Simulation summary

1. a-InGaZnO4 at a low density of 5.53 g/cm³, O atom (bonded to 2 In, 1 Ga and 1 Zn; to 1 In, 1 Ga and 1 Zn without the defect; 3.45 Å from the defect) at interstitial H (charge -1; as H on metal; nearest metals In at 1.7 Å, Zn at 2.7 Å, In at 2.7 Å, Zn at 3.9 Å and Ga at 3.9 Å): r²SCAN (remark: not checked against measurements; a learned potential made the glass; usually not the lowest form at this charge; includes a lasting rearrangement of the glass; without the cell's charged background, about 0.2 eV higher per unit of positive charge; with the core hole its sign may differ) initial-state O 1s binding-energy shift (relative to its element's mean in the defect-free film) -0.06 eV, initial-state O 1s binding-energy shift (relative to the same atom without the defect) 0.33 eV